{"formula": "HfO2: polar orthorhombic HfO2 with 1 O and 2 Ti added, and 2 Hf removed, in charge state −2, structure 93fdd1", "xc": "PBEsol", "energy relative to the initial configuration [eV]": -0.32}
{"formula": "Si: the Si(001) surface with 1 F, 1 Si and 1 H added, structure b19895", "xc": "PBEsol", "energy relative to the initial configuration [eV]": 0.64}
{"formula": "SiO2: α-quartz with 1 O and 3 H added, and 1 Si removed, structure 31ae23", "xc": "r2SCAN", "energy relative to the initial configuration [eV]": -0.29}
{"formula": "Al2O3: α-Al2O3 with 1 Al and 1 H added, in charge state +2, structure 5631b4", "xc": "PBEsol", "energy relative to the initial configuration [eV]": -0.39}
{"formula": "WSe2: monolayer WSe2 with 2 O and 1 H added, and 1 Se removed, structure e5769d", "xc": "PBEsol", "energy relative to the initial configuration [eV]": -2.48}